Computed values

| Formula | Space group | Method | Result |
|---|---|---|---|
| ErCrO4 | I4_122 | r2SCAN+U | ⟨μ_spin(Cr)⟩ including induced moments 1 Bohr magnetons |
| BaMnF4 | I4/mcm | r2SCAN+U | ⟨μ_spin(Mn)⟩ including induced moments 5 Bohr magnetons |
| V2WO6 | P4_2/mnm | r2SCAN+U | ⟨μ_spin(V)⟩ including induced moments 2 Bohr magnetons |
| BaInTeO6 | P312 | r²SCAN | ⟨μ_spin(O)⟩ including induced moments 0.17 Bohr magnetons |
| C15H13Br2MnN3 | P-1 | r2SCAN+rVV10 | ⟨μ_spin(Mn)⟩ including induced moments 5 Bohr magnetons |
| Ca2CoSbO6 | P2_1/m | r²SCAN | ⟨μ_spin(Co)⟩ including induced moments 3.77 Bohr magnetons |
| BaSm2CoO5 | Immm | r²SCAN | ⟨μ_spin(Co)⟩ including induced moments 2.91 Bohr magnetons |
| Pd9PtAu2 | P4/mmm | r²SCAN | ⟨μ_spin(Pt)⟩ including induced moments 0.47 Bohr magnetons |